Computed values

When Ta2WCr [Fm-3m] is calculated with r2SCAN, the mean net atomic charge of Ta from Bader analysis is 0.55 e, the mean net atomic charge of W from Bader analysis is -1.14 e and the mean net atomic charge of Cr from Bader analysis is 0.04 e. We ran r2SCAN+rVV10 on C18H26Mo4N6O14 [P-1] and found that its mean net atomic charge of N from Bader analysis is -1.00 e, its mean net atomic charge of H from Bader analysis is 0.14 e, its mean net atomic charge of Mo from Bader analysis is 2.75 e, its mean net atomic charge of C from Bader analysis is 0.28 e and its mean net atomic charge of O from Bader analysis is -0.98 e. When HfPd7P2 [I4/mmm] is calculated with r2SCAN, the mean net atomic charge of Hf from Bader analysis is 1.88 e, the mean net atomic charge of Pd from Bader analysis is -0.26 e and the mean net atomic charge of P from Bader analysis is -0.04 e. We ran r2SCAN+rVV10 on Cs2K3NaBr6 [C2/m] and found that its mean net atomic charge of Cs from Bader analysis is 0.82 e, its mean net atomic charge of K from Bader analysis is 0.84 e, its mean net atomic charge of Na from Bader analysis is 0.89 e and its mean net atomic charge of Br from Bader analysis is -0.84 e. When Rb2BeSiSe4 [Fddd] is calculated with r2SCAN+rVV10, the mean net atomic charge of Rb from Bader analysis is 0.83 e, the mean net atomic charge of Be from Bader analysis is 1.64 e, the mean net atomic charge of Si from Bader analysis is 2.30 e and the mean net atomic charge of Se from Bader analysis is -1.40 e. We ran r2SCAN+rVV10 on C14H20BN [P2_1/m] and found that its mean net atomic charge of C from Bader analysis is -0.03 e, its mean net atomic charge of H from Bader analysis is 0.00 e, its mean net atomic charge of B from Bader analysis is 2.01 e and its mean net atomic charge of N from Bader analysis is -1.47 e. When LaMg6Cu6 [Immm] is calculated with r2SCAN, the mean net atomic charge of La from Bader analysis is 1.05 e, the mean net atomic charge of Mg from Bader analysis is 1.37 e and the mean net atomic charge of Cu from Bader analysis is -1.52 e. We ran r2SCAN+rVV10 on Ba3Sn2P4 [C2/c] and found that its mean net atomic charge of Ba from Bader analysis is 1.39 e, its mean net atomic charge of Sn from Bader analysis is 0.59 e and its mean net atomic charge of P from Bader analysis is -1.34 e. We ran r2SCAN on AlTiVO6 [P4_2nm] and found that its mean net atomic charge of Al from Bader analysis is 2.60 e, its mean net atomic charge of Ti from Bader analysis is 2.37 e, its mean net atomic charge of V from Bader analysis is 2.41 e and its mean net atomic charge of O from Bader analysis is -1.23 e. We ran r2SCAN+U on Cs2KU2Si4O14 [P2/m] and found that its mean net atomic charge of Cs from Bader analysis is 0.90 e, its mean net atomic charge of K from Bader analysis is 0.85 e, its mean net atomic charge of U from Bader analysis is 2.82 e, its mean net atomic charge of Si from Bader analysis is 3.33 e and its mean net atomic charge of O from Bader analysis is -1.55 e. We ran r2SCAN on MgAu4Zn2Al [R-3m] and found that its mean net atomic charge of Mg from Bader analysis is 1.64 e, its mean net atomic charge of Au from Bader analysis is -1.15 e, its mean net atomic charge of Zn from Bader analysis is 0.52 e and its mean net atomic charge of Al from Bader analysis is 1.92 e. When PdPtBr6 [P-31m] is calculated with r2SCAN+rVV10, the mean net atomic charge of Pd from Bader analysis is 0.64 e, the mean net atomic charge of Pt from Bader analysis is 0.65 e and the mean net atomic charge of Br from Bader analysis is -0.22 e. We ran r2SCAN on LaRhIn5 [P4/mmm] and found that its mean net atomic charge of La from Bader analysis is 1.24 e, its mean net atomic charge of Rh from Bader analysis is -0.99 e and its mean net atomic charge of In from Bader analysis is -0.05 e. When LaRhAl [Pbcm] is calculated with r2SCAN, the mean net atomic charge of La from Bader analysis is 1.30 e, the mean net atomic charge of Rh from Bader analysis is -2.35 e and the mean net atomic charge of Al from Bader analysis is 1.05 e. When Ni3Sb2Se2 [C2/m] is calculated with r2SCAN, the mean net atomic charge of Ni from Bader analysis is 0.11 e, the mean net atomic charge of Sb from Bader analysis is 0.28 e and the mean net atomic charge of Se from Bader analysis is -0.44 e. When KSmSe2 [R-3m] is calculated with r2SCAN+rVV10, the mean net atomic charge of K from Bader analysis is 0.80 e, the mean net atomic charge of Sm from Bader analysis is 1.88 e and the mean net atomic charge of Se from Bader analysis is -1.34 e. When BaReO4Cl [Pmn2_1] is calculated with r2SCAN, the mean net atomic charge of Ba from Bader analysis is 1.69 e, the mean net atomic charge of Re from Bader analysis is 2.96 e, the mean net atomic charge of O from Bader analysis is -0.96 e and the mean net atomic charge of Cl from Bader analysis is -0.80 e. When MgAg6In2 [P4_2/mnm] is calculated with r2SCAN, the mean net atomic charge of Mg from Bader analysis is 1.56 e, the mean net atomic charge of Ag from Bader analysis is -0.32 e and the mean net atomic charge of In from Bader analysis is 0.18 e. When YPtSn3 [Cmmm] is calculated with r2SCAN, the mean net atomic charge of Y from Bader analysis is 1.71 e, the mean net atomic charge of Pt from Bader analysis is -1.56 e and the mean net atomic charge of Sn from Bader analysis is -0.05 e. When Cs2LiGaF6 [P-3m1] is calculated with r2SCAN, the mean net atomic charge of Cs from Bader analysis is 0.93 e, the mean net atomic charge of Li from Bader analysis is 0.91 e, the mean net atomic charge of Ga from Bader analysis is 2.16 e and the mean net atomic charge of F from Bader analysis is -0.82 e. We ran r2SCAN on Pb2ZrTiO6 [P4mm] and found that its mean net atomic charge of Pb from Bader analysis is 1.41 e, its mean net atomic charge of Zr from Bader analysis is 2.62 e, its mean net atomic charge of Ti from Bader analysis is 2.31 e and its mean net atomic charge of O from Bader analysis is -1.29 e. When Fr2K5O2Cl3 [I4/mmm] is calculated with r2SCAN+rVV10, the mean net atomic charge of Fr from Bader analysis is 0.80 e, the mean net atomic charge of K from Bader analysis is 0.80 e, the mean net atomic charge of O from Bader analysis is -1.50 e and the mean net atomic charge of Cl from Bader analysis is -0.87 e. We ran r2SCAN on HfZrZn2Ga [Amm2] and found that its mean net atomic charge of Hf from Bader analysis is 1.16 e, its mean net atomic charge of Zr from Bader analysis is 1.17 e, its mean net atomic charge of Zn from Bader analysis is -0.73 e and its mean net atomic charge of Ga from Bader analysis is -0.87 e. We ran r2SCAN on Li2U4W4O25 [C2/c] and found that its mean net atomic charge of Li from Bader analysis is 0.92 e, its mean net atomic charge of U from Bader analysis is 3.09 e, its mean net atomic charge of W from Bader analysis is 3.09 e and its mean net atomic charge of O from Bader analysis is -1.06 e. We ran r2SCAN on Mg4PdSb [C2/c] and found that its mean net atomic charge of Mg from Bader analysis is 1.43 e, its mean net atomic charge of Pd from Bader analysis is -3.11 e and its mean net atomic charge of Sb from Bader analysis is -2.60 e. We ran r2SCAN+rVV10 on SbAs3 [R-3m] and found that its mean net atomic charge of Sb from Bader analysis is 0.40 e and its mean net atomic charge of As from Bader analysis is -0.13 e. We ran r2SCAN on Ca2PdAu3 [Pmm2] and found that its mean net atomic charge of Ca from Bader analysis is 1.46 e, its mean net atomic charge of Pd from Bader analysis is -0.65 e and its mean net atomic charge of Au from Bader analysis is -0.75 e. We ran r2SCAN on Zr2Co5GaB2 [P4/mbm] and found that its mean net atomic charge of Zr from Bader analysis is 1.61 e, its mean net atomic charge of Co from Bader analysis is -0.39 e, its mean net atomic charge of Ga from Bader analysis is 0.02 e and its mean net atomic charge of B from Bader analysis is -0.64 e. We ran r2SCAN on Mg11Pd4In9 [Cmmm] and found that its mean net atomic charge of Mg from Bader analysis is 1.53 e, its mean net atomic charge of Pd from Bader analysis is -1.83 e and its mean net atomic charge of In from Bader analysis is -1.06 e. When Cs2Na12S7 [P-3] is calculated with r2SCAN, the mean net atomic charge of Cs from Bader analysis is 0.73 e, the mean net atomic charge of Na from Bader analysis is 0.83 e and the mean net atomic charge of S from Bader analysis is -1.63 e. When Ba2Pt4InBi3 [P-4m2] is calculated with r2SCAN+rVV10, the mean net atomic charge of Ba from Bader analysis is 1.31 e, the mean net atomic charge of Pt from Bader analysis is -1.03 e, the mean net atomic charge of In from Bader analysis is 0.52 e and the mean net atomic charge of Bi from Bader analysis is 0.33 e. We ran r2SCAN+U on NaMn6(P3O10)(P2O7)2 [P2_1/m] and found that its mean net atomic charge of Na from Bader analysis is 0.92 e, its mean net atomic charge of Mn from Bader analysis is 1.62 e, its mean net atomic charge of P from Bader analysis is 3.89 e and its mean net atomic charge of O from Bader analysis is -1.58 e.